compound, space group, system, functional, remark, result, measured
NbW4V5, P4/mmm, -, PBEsol, -, second-order elastic constant C44 42.86 GPa; polycrystalline Poisson's ratio ν (Hill average) 0.389; polycrystalline longitudinal sound velocity 5.075 km s⁻¹; vt (polycrystal) 2.165 km s⁻¹; Debye temperature (elastic) 299.7 K, -
ZrCu2Si, P63/mmc, -, MACE-MPA-0 (machine-learned potential), -, second-order elastic constant C44 71.86 GPa; polycrystalline Poisson's ratio ν (Hill average) 0.325; polycrystalline longitudinal sound velocity 5.894 km s⁻¹; vt (polycrystal) 3.003 km s⁻¹; Debye temperature (elastic) 408.1 K, -
SiTe3, P4/mmm, -, MACE-MPA-0 (machine-learned potential), -, second-order elastic constant C44 7.04 GPa; polycrystalline Poisson's ratio ν (Hill average) 0.323, -
CdSiF₆, R3̄, -, PET-MAD-S 1.6 (machine-learned potential), -, second-order elastic constant C44 37.22 GPa; polycrystalline Poisson's ratio ν (Hill average) 0.191; polycrystalline longitudinal sound velocity 3.604 km s⁻¹; vt (polycrystal) 2.228 km s⁻¹; Debye temperature (elastic) 317.0 K, -
CrRuIrGa, R3m, -, PBEsol, -, second-order elastic constant C44 120.1 GPa; maximum spin magnetic moment on a single atom 2.170 Bohr magnetons; polycrystalline Poisson's ratio ν (Hill average) 0.282; polycrystalline longitudinal sound velocity 5.793 km s⁻¹; vt (polycrystal) 3.190 km s⁻¹; Debye temperature (elastic) 447.3 K, -
Na3InCl6, R3, -, PET-OMat-S (machine-learned potential), -, second-order elastic constant C44 8.65 GPa; polycrystalline Poisson's ratio ν (Hill average) 0.324; polycrystalline longitudinal sound velocity 3.568 km s⁻¹; vt (polycrystal) 1.821 km s⁻¹; Debye temperature (elastic) 204.6 K, -
Ti₃MoRu₂, P4/mmm, -, SevenNet-0 (machine-learned potential), -, second-order elastic constant C44 35.78 GPa; polycrystalline Poisson's ratio ν (Hill average) 0.402; polycrystalline longitudinal sound velocity 5.625 km s⁻¹; vt (polycrystal) 2.282 km s⁻¹; Debye temperature (elastic) 311.3 K, -
BaMoV₂O₈, P3̄m1, -, r2SCAN, -, second-order elastic constant C44 24.71 GPa; maximum spin magnetic moment on a single atom 1.377 Bohr magnetons; polycrystalline Poisson's ratio ν (Hill average) 0.328; polycrystalline longitudinal sound velocity 5.169 km s⁻¹; vt (polycrystal) 2.615 km s⁻¹; Debye temperature (elastic) 346.6 K, -
NaBaTeF, P4/nmm, -, PET-MAD-S 1.6+D3(BJ) (machine-learned potential), -, second-order elastic constant C44 22.83 GPa; polycrystalline Poisson's ratio ν (Hill average) 0.266; polycrystalline longitudinal sound velocity 3.508 km s⁻¹; vt (polycrystal) 1.980 km s⁻¹; Debye temperature (elastic) 218.8 K, -
B₂SbAs, P4̄m2, -, MACE-MPA-0 (machine-learned potential), -, second-order elastic constant C44 84.89 GPa; polycrystalline Poisson's ratio ν (Hill average) 0.307; Vickers hardness (empirical model) 9.596 GPa; polycrystalline longitudinal sound velocity 6.375 km s⁻¹; vt (polycrystal) 3.361 km s⁻¹; Debye temperature (elastic) 443.0 K, -
Hf₃Co₃GeSi₂, P6̄, -, PET-OMat-S (machine-learned potential), -, second-order elastic constant C44 121.1 GPa; polycrystalline Poisson's ratio ν (Hill average) 0.285; polycrystalline longitudinal sound velocity 5.239 km s⁻¹; vt (polycrystal) 2.874 km s⁻¹; Debye temperature (elastic) 389.4 K, -
RbMgAgTe₂, I4̄m2, -, PET-MAD-S 1.6 (machine-learned potential), -, second-order elastic constant C44 8.12 GPa; polycrystalline Poisson's ratio ν (Hill average) 0.291; polycrystalline longitudinal sound velocity 2.718 km s⁻¹; vt (polycrystal) 1.476 km s⁻¹; Debye temperature (elastic) 154.4 K, -
TaPt6Ga, P4/mmm, -, PET-MAD-S 1.6 (machine-learned potential), -, second-order elastic constant C44 93.32 GPa; polycrystalline Poisson's ratio ν (Hill average) 0.310; polycrystalline longitudinal sound velocity 4.017 km s⁻¹; vt (polycrystal) 2.107 km s⁻¹; Debye temperature (elastic) 282.3 K, -
BiFe₂F₉, P321, -, PET-OMat-S (machine-learned potential), not the ground state; doubtful: it relaxed to a cell whose proportions differ from the given one's by over 8%, second-order elastic constant C44 37.58 GPa; polycrystalline Poisson's ratio ν (Hill average) 0.020; polycrystalline longitudinal sound velocity 3.087 km s⁻¹; vt (polycrystal) 2.160 km s⁻¹; Debye temperature (elastic) 275.5 K, -
Fe2Rh5Pt, I4/mmm, -, PET-OMat-S (machine-learned potential), -, second-order elastic constant C44 146.7 GPa; polycrystalline Poisson's ratio ν (Hill average) 0.099; polycrystalline longitudinal sound velocity 4.394 km s⁻¹; vt (polycrystal) 2.931 km s⁻¹; Debye temperature (elastic) 396.8 K, -
Ga₅AlSb₃As₃, P3m1, -, r2SCAN, -, second-order elastic constant C44 33.46 GPa; polycrystalline Poisson's ratio ν (Hill average) 0.246; Vickers hardness (empirical model) 5.554 GPa; polycrystalline longitudinal sound velocity 4.604 km s⁻¹; vt (polycrystal) 2.672 km s⁻¹; Debye temperature (elastic) 298.2 K, -
Ta₆Al₇, R3̄m, -, PET-OMat-S (machine-learned potential), -, second-order elastic constant C44 70.51 GPa; polycrystalline Poisson's ratio ν (Hill average) 0.266; polycrystalline longitudinal sound velocity 5.171 km s⁻¹; vt (polycrystal) 2.921 km s⁻¹; Debye temperature (elastic) 381.4 K, -
Hg₂Mg₃SSe₄, R3m, -, PET-MAD-S 1.6 (machine-learned potential), -, second-order elastic constant C44 14.09 GPa; polycrystalline Poisson's ratio ν (Hill average) 0.355; polycrystalline longitudinal sound velocity 3.688 km s⁻¹; vt (polycrystal) 1.746 km s⁻¹; Debye temperature (elastic) 195.0 K, -
LiHfPd2, Fm-3m, on the lattice of MgHfPd2, r2SCAN, -, second-order elastic constant C44 28.18 GPa; polycrystalline Poisson's ratio ν (Hill average) 0.409; polycrystalline longitudinal sound velocity 3.511 km s⁻¹; vt (polycrystal) 1.380 km s⁻¹; Debye temperature (elastic) 181.1 K, -
NbMo, Pm3̄m, -, PBEsol, -, second-order elastic constant C44 66.51 GPa; polycrystalline Poisson's ratio ν (Hill average) 0.332; polycrystalline longitudinal sound velocity 6.032 km s⁻¹; vt (polycrystal) 3.024 km s⁻¹; Debye temperature (elastic) 398.3 K, "Nb0.5Mo0.5 (alloy, bcc, Im-3m): Debye temperature = 380 K (calorimetric)"
Co₃Mn, P6̄m2, -, SevenNet-0 (machine-learned potential), -, second-order elastic constant C44 83.25 GPa; polycrystalline Poisson's ratio ν (Hill average) 0.303; polycrystalline longitudinal sound velocity 6.002 km s⁻¹; vt (polycrystal) 3.190 km s⁻¹; Debye temperature (elastic) 486.9 K, -
Zr3NbC2N2, R-3m, -, PET-MAD-S 1.6 (machine-learned potential), -, second-order elastic constant C44 177.3 GPa; polycrystalline Poisson's ratio ν (Hill average) 0.223; polycrystalline longitudinal sound velocity 7.847 km s⁻¹; vt (polycrystal) 4.686 km s⁻¹; Debye temperature (elastic) 671.2 K, -
Cs5KBi2, P-6m2, -, SevenNet-0 (machine-learned potential), -, second-order elastic constant C44 3.92 GPa; polycrystalline Poisson's ratio ν (Hill average) 0.307; polycrystalline longitudinal sound velocity 2.006 km s⁻¹; vt (polycrystal) 1.059 km s⁻¹; Debye temperature (elastic) 92.26 K, -
Cd4Mg3S6Se, R3m, -, PET-MAD-S 1.6 (machine-learned potential), -, second-order elastic constant C44 14.55 GPa; polycrystalline Poisson's ratio ν (Hill average) 0.366; polycrystalline longitudinal sound velocity 4.579 km s⁻¹; vt (polycrystal) 2.102 km s⁻¹; Debye temperature (elastic) 242.1 K, -